Calculated properties

Within RPBE, a C11b MoSi2 bicrystal with Cu-for-Mo substitution at its (112)[1-10] symmetric tilt boundary (GB solute coverage = 1.22 atoms nm⁻²) (remark: not checked against measurements) is found to have a segregation energy from the same sort of site in bulk MoSi2 (negative if bound) (most stable site) of -0.49 eV.